Q: What does HSE06 (partly with r2SCAN force constants) + T-matrix and Boltzmann transport give for Mg on B's site in cubic BAs (F-43m) (charge -1, no free-carrier scattering, 1e20 defects/cm³) (remark: the same calculation in r2SCAN missed its lab check on dopants that give free carriers)?
A: The relative lowering of the 300 K lattice thermal conductivity is 92 % and the additional thermal resistivity at 300 K is 6.8 m K/kW.

Task: estimate the HSE06 on r2SCAN geometries result for an O atom (bonded to 1 In and 2 Ga; 2.65 Å from the defect) at interstitial H (charge -1; as a hydroxyl; nearest metals Ga at 2.5 Å, In at 2.6 Å, Ga at 2.7 Å, Ga at 3.0 Å and Ga at 3.1 Å) in amorphous indium-gallium oxide (1:5 In:Ga) (remark: such values missed their lab check; a learned potential made the glass; metals trap two of the electrons, and in HSE06 such forms are almost never as stable as charge +1).
Answer: C_Q(¹⁷O) 6.19 MHz

Task: estimate the DFT-HSE06 result for migration of the vanadium interstitial in o-hafnium(IV) oxide (No. 29) (path: the lowest for long-range travel along one line, charge +2) (remark: depends on the cell's size; not checked against measurements).
Answer: diffusion energy barrier 3.13 eV and migration volume ΔVm = ∂Em/∂P -3.6 Å3

Task: estimate the transition-state theory on r2SCAN+rVV10 result for the reaction Hf(NMe2)4 → Hf(NMe2)3* + NMe2* (Hf(NMe2)4 = tetrakis(dimethylamido)hafnium) at a full inhibitor layer of CF3COOH (bound by CF3COOH → C2O2F3* + ½ H2; 6.3 per nm²), less one molecule per cell, on bare Ru(0001) (1.57 nm² cell, gas at 10 Pa) (remark: not checked against measurements; the adsorbed precursor is ionized, so this holds only at about one per cell; the inhibitors move aside, over an unknown barrier; with estimated vibrations).
Answer: log10(ν / s⁻¹) of the reaction out of the adsorbed state at 250 °C 8.6 and base-10 logarithm of the unimolecular rate constant from the adsorbed state in s⁻¹ at 250 °C -6.1

Task: estimate the DFT-r2SCAN result for Sc-doped polar orthorhombic HfO2 (Pca2₁) with Sc on 6.25% of cation sites and charge-compensating vacancies on 1.56% of O sites (stress-free, one Hf30Sc2O63 SQS, most favourable unconstrained ferroelectric reversal path identified in a cell of 32 f.u.) (remark: not checked against measurements).
Answer: polarisation switching barrier 57.9 meV per formula unit

Q: What does binary-encounter-Bethe (BEB) theory on Hartree-Fock orbitals with an ωB97M-V threshold give for gaseous ZrCl(OMe)3 (name: chlorotrimethoxozirconium) (remark: not checked against measurements; Hartree-Fock's electronic state may differ from DFT's)?
A: The total electron ionization (EI) cross-section maximum is 19.7 Å² and the electron impact energy at maximum σ_ion is 82 eV.

Task: estimate the TASK on r2SCAN geometries result for rhombohedral InGaZnO4 (R3m) with Ti substituting for 25% of the Zn (3.1×10²¹ dopants per cm³) (crystalline, Ga and Zn in distinct layers, ordered neutral dopants, lattice constants fixed at pristine r2SCAN values, SOC neglected) (remark: the same calculation in HSE06 missed its lab check; dopant states pin the Fermi level, so the carrier count is an estimate).
Answer: Burstein–Moss shift ΔEBM (undoped host, rigid bands, same electron concentration) 1.649 eV, optical effective mass m*_opt from rigidly filling the undoped host's conduction band with as many electrons 0.603 m₀ and bare plasma frequency ωp of the pristine host under rigid-band n-type doping to the same carrier density 2.26 eV

Q: What does r2SCAN ΔSCF on r2SCAN+rVV10 geometries give for an N atom (bonded to 2 C and Si, and to Zr of the surface; one of 2 alike) of intact adsorbed SiMe2(NMe2)2 on clean (-111)-oriented monoclinic ZrO2 surface (coverage = 0.75/nm2) (remark: not checked against measurements)?
A: The nitrogen 1s core-level shift (CLS) vs. the N atom with 2 C and one Si as nearest neighbours in the free SiMe2(NMe2)2 molecule is 0.82 eV, the N 1s BE shift (initial-state only, vs. N bound to 2 C and Si in (Me2N)2SiMe2 gas) is 2.16 eV and the N 1s ΔEB, final-state part (ref. N bonded to 2 C and 1 Si in SiMe2(NMe2)2 gas) is -1.34 eV.

Q: What does B2GP-PLYP-D3(BJ)//ωB97X-D3(BJ) give for the gas-phase dissociative ionization e⁻ + ZrEtCl2 → ZrEtCl + Cl⁺ + 2 e⁻ (remark: not checked against measurements; a ground state's spin is unsure)?
A: The thermodynamic threshold energy at 0 K is 18.30 eV.

Q: What does HSE06 (partly with r2SCAN force constants) + T-matrix and Boltzmann transport give for substitutional molybdenum in α-germanium (neutral defect with 2 unpaired electrons, concentration 1 × 10²⁰ cm⁻³) (remark: the same calculation in r2SCAN missed its lab check; leaves out scattering by the defect's spin or reorientation; from a small supercell, whose images affect the defect strongly)?
A: The mean phonon-defect scattering rate τ⁻¹ at a frequency of 0.5 THz is 0.047 ns⁻¹, the mean phonon-defect scattering rate τ⁻¹ at a frequency of 1 THz is 0.88 ns⁻¹, the mean phonon-defect scattering rate τ⁻¹ at a frequency of 1.5 THz is 7.5 ns⁻¹, the mean phonon-defect scattering rate τ⁻¹ at a frequency of 2 THz is 130 ns⁻¹, the mean phonon-defect scattering rate τ⁻¹ at a frequency of 3 THz is 66 ns⁻¹ and the mean phonon-defect scattering rate τ⁻¹ at a frequency of 4 THz is 14 ns⁻¹.

Q: What does transition-state theory on r2SCAN+rVV10 give for the reaction O-H* + Ru(C6H6)(chd) → O-Ru(C6H6)(chd·H)* (Ru(C6H6)(chd) = (benzene)(1,3-cyclohexadiene)ruthenium) at a full inhibitor layer of bis(dimethylamino)dimethylsilane (bound by SiMe2(NMe2)2 + H* → SiC4H12N* + C2H7N; 2.1 per nm²) on amorphous SiO2 with 4.1 OH per nm² (1.45 nm² cell, gas at 10 Pa) (remark: not checked against measurements; one patch of a glass that a learned potential made; the slab has a lower form; with estimated vibrations)?
A: The Arrhenius activation energy referenced to the adsorbed state at 250 °C is 2.18 eV, the log10(ν / s⁻¹) of the reaction out of the adsorbed state at 250 °C is 12.5, the base-10 logarithm of the unimolecular rate constant from the adsorbed state in s⁻¹ at 250 °C is -8.5, the log10 of the back-reaction rate constant in s⁻¹ at 250 °C is 6.3 and the log10 of the forward turnover frequency in s⁻¹ at 250 °C, neglecting the reverse reaction is -16.0.

Task: estimate the r2SCAN+rVV10 result for the reaction butanal → C4H8O(H)* (in which the surface's Si-H bond parts, with what it took from the surface in brackets) on 2×1-reconstructed Si(100) with both atoms of each dimer terminated by one H apiece (1.18 nm² surface unit cell) (remark: not checked against measurements).
Answer: reaction energy from the separated reactants to the adsorbed products, with the surface annealed -1.91 eV